Task: estimate the PBEsol result for the (10-10) surface of Zn₃Mg₆Sr₂ (P-62m, hexagonal) (7.4 Å film).
Answer: density of states within about 0.2 eV of the Fermi energy 0.817 states/eV per atom

Task: estimate the r2SCAN result for the (110) surface of Al (I4/mmm, tetragonal) (4.0 Å film) (remark: doubtful).
Answer: density of states within about 0.2 eV of the Fermi energy 0.516 states/eV per atom

Q: What does HSE12 give for the (100) surface of GaZnCuIr (I-4m2, tetragonal) (9.5 Å film)?
A: The density of states within about 0.2 eV of the Fermi energy is 0.203 states/eV per atom.

Task: estimate the r2SCAN result for the (010) surface of NbW₂TiO₈ (Cmm2, orthorhombic) (3.4 Å film).
Answer: density of states within about 0.2 eV of the Fermi energy 0.688 states/eV per atom

Task: estimate the r2SCAN result for CoRhScSi₂ (I-4m2, tetragonal).
Answer: density of states within about 0.2 eV of the Fermi energy 0.425 states/eV per atom

Task: estimate the mTASK result for the (101) surface of Mo₄BSi (P4/mcc, tetragonal) (9.2 Å film).
Answer: density of states within about 0.2 eV of the Fermi energy 0.443 states/eV per atom

Task: estimate the LDA result for the (101) surface of Mg2TiAu3 (P4/mmm) (9.1 Å film).
Answer: density of states within about 0.2 eV of the Fermi energy 0.695 states/eV per atom and largest atomic spin magnetic moment 0.006 μ_B

Q: What does r2SCAN give for Au8Sn (I4/mmm) (remark: doubtful)?
A: The density of states within about 0.2 eV of the Fermi energy is 0.283 states/eV per atom.

Q: What does v2-sregTM give for a (10-10) film of InBiO2 (about 9 Å thick (on the ordered crystal's own axes), with Au for the outermost Bi) (remark: doubtful)?
A: The density of states within about 0.2 eV of the Fermi energy is 0.159 states/eV per atom.

Task: estimate the LDA result for the (010) surface of In₂PdSr₂ (C2/m, monoclinic) (8.8 Å film).
Answer: density of states within about 0.2 eV of the Fermi energy 0.687 states/eV per atom

Task: estimate the PBEsol result for a thin film exposing the (100) face of WB (about 10 Å thick, with Fe for the outermost W).
Answer: density of states within about 0.2 eV of the Fermi energy 0.440 states/eV per atom, spin polarisation in the vicinity of the Fermi level -19.62 % and largest atomic spin magnetic moment 1.782 μ_B

Q: What does HSE06 give for the (11-20) surface of Al₂GaNi₄Y (R-3m, rhombohedral) (4.0 Å film)?
A: The density of states within about 0.2 eV of the Fermi energy is 0.546 states/eV per atom.